First-principles data

## C54 TiSi₂, at 8 GPa
DFT (PBEsol) results
maximum first-shell bond length around titanium: 2.699 Å
ΔV/V_0: -4.663 %